Computed values

crystal; symmetry; case; functional; remark; result
vapor-phase oxidative addition reaction between Ir(acac)(CO) and NH3 yielding IrH(acac)(NH2)(CO); -; acac: acetylacetonate; ωB97X-D3(BJ); -; "Hirshfeld stockholder charge of the first reactant's iridium atom 0.11 e; N–H bond length (reacting bond, second reactant) 1.01 angstrom; second-reactant Mayer bond order for the N–H bond that undergoes reaction 1.00; Hirshfeld atomic charge q(N) in the second reactant -0.33 e"
one added water molecule (whole or as two hydroxyls) in amorphous In-Ga-Zn oxide (In:Ga:Zn = 1:2:1); -; charge 0, as two hydroxyls, with O bonded to Ga at 1.94 Å, Zn at 2.23 Å, In at 2.29 Å, and O bonded to Ga at 2.10 Å, Ga at 2.13 Å, Zn at 2.44 Å; DFT-r2SCAN; a learned potential made the glass; "highest harmonic vibrational frequency of the defect atoms (host fixed) 3694 cm^-1; average Bader charge of those O atoms -1.28 e"
LaNi9Si2; #141; r2SCAN structure; DFT-r2SCAN; -; "ballistic conductance per unit area across the (001) plane 0.526 ×10¹⁵ S/m²; ballistic conductance per unit area across the (100) plane 0.289 ×10¹⁵ S/m²; ballistic conductance per unit area across the (110) plane 0.308 ×10¹⁵ S/m²; ballistic conductance per unit area across the (101) plane 0.475 ×10¹⁵ S/m²; ballistic conductance per unit area across the (111) plane 0.447 ×10¹⁵ S/m²"
amorphous InGaZnO_x (In/Ga/Zn molar ratio 10/1/1); -; "In atom (bonded to 6 O; 2.54 Å from the defect) at interstitial H (charge +1; as a hydroxyl; nearest metals In at 2.5 Å, In at 2.6 Å, In at 2.6 Å, In at 2.9 Å and In at 3.1 Å)"; DFT-r2SCAN; "such values missed their lab check, which had only other elements; a learned potential made the glass"; "¹¹⁵In C_Q -159 MHz; EFG tensor asymmetry 0.80"
gaseous In(iPr-fmd)2; -; name: bis(N,N'-diisopropylformamidinato)indium; ωB97M-V without VV10//ωB97X-D3(BJ); not checked against measurements; mean static electronic polarizability volume α′ 37.4 Å³
β-Si3N4; -; (C(N)–C(Si)) defect complex, charge -3, on the N site with 3 Si at 1.73 to 1.74 Å, atom: C with 1 C at 1.37 Å, 1 N at 1.46 Å and 1 Si at 1.97 Å, part of the defect; DFT-r2SCAN; -; C Bader charge q (ground state) -0.18 e
ZnO; -; point defect Sb(Zn); DD-RSH-CAM; a further charge may be stable; "most positive thermodynamically stable charge state 3 e; minimum stable charge state 0.00 e"
hydroxylated α-cristobalite SiO2(101) (single silanols, 4.9 OH/nm²); -; "C atom (in C8H22HfN3; bonded to 2 H, N and C; one of 4 alike) of the adsorbed product of the step O-Hf(NEt2)3* + NH3 → O-Hf(NH2)(NEt2)2* + HNEt2 (earlier: Hf(NEt2)4 binds at O-H and loses NEt2 as HNEt2), coverage 0.61 per nm²"; r²SCAN+rVV10; the product may have lower forms; "minimum bond distance r_min(C–H) 1.09 angstrom; maximum C–H bond length 1.10 angstrom; r(C-N) 1.45 angstrom; bond length d(C-C) 1.53 angstrom; height along the surface normal, measured from the adsorbate-free slab's topmost heavy atom 4.0 angstrom"
Ru(0001) slab with an ordered (2×2) overlayer of O adatoms in threefold hcp positions (¼ monolayer); -; S atom (bonded to 2 H, and to Ru of the surface) of intact adsorbed H2S, coverage 0.99 per nm²; RPBE ΔSCF on r²SCAN+rVV10 geometries; not checked against measurements; ΔBE(S 2p3/2) vs. S bonded to 2 H in gas-phase H2S, after adding the work function Φ of the adsorbate-free surface -1.42 eV
breaking of the Ta-O bond in a cluster model of Ta2O5, TaO(OH)2-OTaO(OH)2, on reaction with HCl in the aqueous phase; -; 3 further explicit waters, etchant at 1 mol/L, its parts already together, an alternative to the lowest path found, a path on which the metal first binds the new group; ωB97M-V/SMD//B3LYP-D4; "this method missed its lab check; rough, as a constrained structure stands in for a saddle; the metal has fewer neighbors than in many solids, so may react far more easily than its film; the metal may hold too few waters; ωB97M-V's barriers on metals are below measured ones; forms with a further bridge, which can be much lower, were left out"; free energy of activation ΔG_act (25 °C, max. rise from reactants or any prior minimum) 46.9 kJ/mol
4H-SiC; #186; (C(Si)–H(i)) defect complex, 4H polytype, charge 0, spin 1/2, on the hexagonal site of Si, about Cs symmetry, nucleus: Si with 4 C at 1.88 to 1.94 Å, 3.05 Å from the atom with the most spin, mean of 2 alike; PBEsol on HSE06 geometries; -; net unpaired spin inside the atomic Voronoi polyhedron 0.016 electrons
amorphous Hf2Si2O5N2; -; reaction Si-O + HF → Si-F + H-O of one molecule with one Si-O bond, at one 1.6 Å bond picked for a low transition state, with the attacked Si bonded to 3 O and 1 N, and the leaving O to 1 Si and 1 Hf at an angle of 137° to the bond; r²SCAN on r²SCAN+rVV10 geometries; "barely checked against measurements; a learned potential made the glass; other bonds change too; probably about 0.2 eV too low, to judge by coupled cluster on molecules; the search is unsure in glasses with a metal; the highest of 2 saddles; includes the molecule's move from another atom, where it may react more easily; the attacked bond doesn't fully break"; activation energy E_a from the lowest-energy pre-reaction state at the bond 0.06 eV
hexagonal La2O3; #164; point defect Rh(La); DFT-HSE06; -; PL FWHM (300 K, hole capture, initial charge -2) 0.62 eV
gaseous GaCl2(PH3)⁻; -; singlet, in loosely held pieces, anion of: dichloro(phosphine)gallium; ωB97X-D3(BJ); -; "Ga partial atomic charge (Hirshfeld) -0.04 e; least positive chlorine partial atomic charge (Hirshfeld) -0.46 e; highest q_Hirshfeld among the Cl atoms -0.45 e"
wz-AlN:Mg,Hf with 8.33% Mg and 8.33% Hf as percentages of all cation sites; -; stress-free, one quasi-random Al40Mg4Hf4N48 cell, single domain; DFT-PBEsol; the same calculation in r2SCAN+rVV10 missed its lab check; "piezoelectric modulus d33 10.5 pm/V; piezoelectric modulus d31 -4.1 pm/V; piezoelectric modulus d15 -3.3 pm/V; effective piezoelectric coefficient d33,f of a clamped film along c 7.16 pm/V"
otherwise H-covered germanium(001)-2×1, strained by +1.5% in-plane; -; "reaction Cl* + H* → HCl(g) (recombinative desorption; both atoms leave one Ge atom) with both atoms from the first of two neighbouring top atoms that aren't dimerised (GeH-Cl and GeH-H), 2.64 nm² cell"; rev-vdW-DF2//r²SCAN+rVV10; r2SCAN+rVV10 missed its lab check on barriers; "forward reaction barrier, E_a,fwd 1.68 eV; reverse barrier height with respect to the products in their adsorbed state 0.67 eV"
low-density amorphous InGaZnO4 (4.75 g/cm³); -; "O atom (bonded to 2 Ga and 1 Zn; 3.07 Å from the defect) at interstitial H (charge -1; as a hydroxyl; nearest metals Ga at 2.4 Å, Ga at 2.5 Å, Zn at 2.5 Å, Zn at 3.2 Å and In at 3.4 Å)"; LAK on r²SCAN geometries; "such values missed their lab check; a learned potential made the glass; metals trap two of the electrons, and in HSE06 such forms are almost never as stable as charge +1; includes a lasting rearrangement of the glass"; ¹⁷O quadrupole coupling constant (C_Q) 4.93 MHz
clean Al(111) surface after uptake of 4.8 Br atoms/nm²; -; 0.83 nm² cell; RPBE//r²SCAN+rVV10; "a rebuilt layer, which a real surface needn't reach; r2SCAN+rVV10 missed its lab check on level shifts"; "work function Φ 4.91 eV; ΔΦ relative to the unmodified surface 0.89 eV"
zircon (ZrSiO4); -; point defect As(O); DD-RSH-CAM; "an unsure finite-size correction; this method missed its lab check"; "(5+/3+) charge transition level above the VBM 3.57 eV; (5+/3+) charge transition level below the CBM 4.41 eV"
loss of one H atom from adsorbed HCOOH to the Mo(110) surface, leaving HCOO* and H*, at a bromine precoverage of 5.3 atoms per nm²; -; 1.12 nm² cell; RPBE//rev-vdW-DF2; "not checked against measurements; the layer rearranges into a higher form than its reference, and a lower one may exist"; reaction energy E_rxn, non-interacting separate adsorbates -1.21 eV
α-PbO2-type TiO2 with 2 Al for Ti and 2 F for O in 8 formula units; -; lowest arrangement found, stress-free, space group P1; r²SCAN+rVV10; "not checked against measurements; the α-PbO2-type cell's phonons weren't tested"; "smallest unit-cell parameter 4.485 angstrom; median of the lattice constants a, b and c 4.861 angstrom; largest unit cell length 5.447 angstrom; volume per f.u. 29.68 Å³; maximum displacement d_max from ideal sites 0.18 angstrom"
gas-phase dissociative ionization e⁻ + TaCl3(OMe) → TaCl3 + OCH3⁺ (rearranged) + 2 e⁻; -; -; ωB97M-V//ωB97X-D3(BJ); "not checked against measurements; a ground state's spin is unsure; spin-contaminated"; minimum energy thermochemically required for the reaction at 0 K 11.57 eV
O⁺ fragment ion production via e⁻ + Mo(O)H2 → MoH2 + O⁺ + 2e⁻ in the gas phase; -; -; ωB97M-V//ωB97X-D3(BJ); not checked against measurements; minimum energy thermochemically required for the reaction at 0 K 20.13 eV
Hf3P; #86; -; rev-vdW-DF2; -; "highest phonon wavenumber, LO-TO splitting not included 332 cm^-1; phonon zero-point energy 0.030 eV per atom; vibrational entropy S_vib(298 K), per mol f.u. 141.4 J/(mol K)"
amorphous InGaZnO_x (In/Ga/Zn molar ratio 1/1/4); -; "O atom (of a hydroxyl; neighbours Zn at 1.96 Å (which has 4 O), Zn at 2.01 Å (4 O), In at 2.36 Å (5 O); H at 0.980 Å; 0.98 Å from the defect) at interstitial H (charge +1; as a hydroxyl; nearest metals Zn at 2.3 Å, Zn at 2.4 Å, Zn at 2.5 Å, Zn at 2.6 Å and In at 2.7 Å)"; DFT-r2SCAN; "not checked against measurements; a learned potential made the glass; without the cell's charged background, about 0.2 eV higher per unit of positive charge; with the core hole its sign may differ"; "O 1s BE shift (initial state only) vs. mean O BE of the defect-free film 1.24 eV; initial-state ΔBE(O 1s) vs. the same atom without the defect 1.88 eV"
InN; -; indium vacancies, charge -3, no free-carrier scattering, averaged over directions; PBEsol (partly with r²SCAN force constants) + T-matrix and Boltzmann transport; "the same calculation in r2SCAN missed its lab check on dopants that give free carriers; the defect's scattering is probably a little low; rough, as it's largely extrapolated to long waves; the host's gap nearly or wholly closes in this functional; a lower structure may have been missed; this charge state may not be the stable one"; lattice thermal conductivity κ_L (300 K, 1e21 defects/cm³) 9.21 W m-1 K-1
cleavage of the Si–Ge bond by aqueous OH⁻ in the Si(GeH3)2(OH)-GeH3 cluster model of SiGe; -; 3 further explicit waters, etchant at 1 mol/L, associative path; ωB97M-V/SMD//B3LYP-D4; this method missed its lab check; "electronic complexation energy (reactant complex minus separated reactants) -84.2 kJ/mol; E_el(TS1, Si-O formation) − E_el(separated reactants) -34.0 kJ/mol; electronic energy change from the separated reactants to the first intermediate (adduct) -67.2 kJ/mol; ΔE(TS2, Si–Ge cleavage) relative to separated reactants -60.4 kJ/mol; E_el(INT2, bond cleaved, new group on the center) − E_el(separated reactants) -88.4 kJ/mol; electronic energy change from the separated reactants to transition state 3 (hydrogen transfer) -61.3 kJ/mol"
CoSi2; #225; 0.2 at.% excess Si; PBEsol + dilute-defect thermodynamics; the same calculation in r2SCAN missed its lab check on diffusion in compounds; "effective activation energy for Co vacancy-mediated diffusion at 300 °C (formation + migration) 2.93 eV; effective activation energy for Si vacancy-mediated diffusion at 300 °C (formation + migration) 4.42 eV; E_a = E_f + E_m for diffusion mediated by Si antisite-vacancy pairs at 300 °C, effective value 2.56 eV; effective diffusion activation energy at 300 °C, divacancy mechanism, including formation and migration terms 3.84 eV; E_a = E_f + E_m for diffusion by the Co interstitial mechanism at 300 °C, effective value 3.47 eV; E_a = E_f + E_m for diffusion by the Si interstitial mechanism at 300 °C, effective value 3.80 eV"
Si2Cl6 on clean C54-TiSi2(001); -; coverage 0.64 per nm², intact; r²SCAN+rVV10; "partly dissociated, with a bond stretched by over 18%; the thin slab distorts; the surface is metastable, as it has a lower form; at best metastable, as a reacted form is lower in r2SCAN+rVV10; a bond of the surface opens"; "total Bader charge summed over the adsorbate atoms, net of nuclear charge -1.24 e; ΔΦ 0.67 eV"
gaseous Ti(NMe2)3(OEt); -; -; PBE0-D3(BJ); -; "Ti-N internuclear separation (center-ligand) 1.891 angstrom; Ti-O internuclear separation (center-ligand) 1.810 angstrom; intrinsic atomic orbital partial charge on the central titanium 1.35 e; net Bader charge on the Ti center 2.16 e"
amorphous InGaZnO_x (In/Ga/Zn molar ratio 3/1/2); -; "O atom (bonded to 2 In and 1 Ga; to 2 In, 1 Ga and 1 Zn without the defect; 2.36 Å from the defect) at an O vacancy (charge 0; the missing O was bonded to 2 In and 1 Ga; nearest metals In at 1.7 Å, In at 1.9 Å, Ga at 2.3 Å, In at 3.3 Å and In at 3.7 Å)"; DFT-r2SCAN; "not checked against measurements; a learned potential made the glass; it may ionize in a larger cell; with the core hole its sign may differ"; "O 1s BE shift (initial state only) vs. mean O BE of the defect-free film -0.27 eV; initial-state ΔBE(O 1s) vs. the same atom without the defect 0.18 eV"
Si; Fd-3m; N on Si's site at the extrinsic stacking fault on (111), charge +1; HSE06 on r²SCAN geometries (VASP); not checked against measurements; "ΔE_seg (site adjacent to the fault plane, nearest position, negative = segregation favored) 0.033 eV; segregation energy at the lowest-energy site near the fault (negative = bound) -0.001 eV"